Simulation summary

| Crystal | Method | Remark | ΔE of reaction with adsorbates at infinite separation [eV] |
|---|---|---|---|
| decomposition of surface-bound N(CH3)3 to surface-bound CH3N(CH2)CH3 and hydrogen adatom on Ru(0001) | rev-vdW-DF2 | not checked against measurements | -0.40 |
| decomposition of adsorbed Mo(CH2CHCHCH2)2(CH2CHCCH2) to adsorbed Mo(CH2CHCHCH2)2 and adsorbed CH2CHCCH2 on the Mo(110) surface | r2SCAN+rVV10//rev-vdW-DF2 | this method puts whole depositions too far uphill | -0.89 |